Simulation summary

the Si²⁺–O–Si³⁺ diffusion path of P across bridge 19 (Si–O–Si = 148°) at the -1.2%-strained Si(001)–SiO2 interface (model B) was studied in HSE06 (VASP, on relaxed structures), where its formation energy relative to the atom in crystalline Si equals 4.73 eV and its energy change in the hop equals 0.167 eV.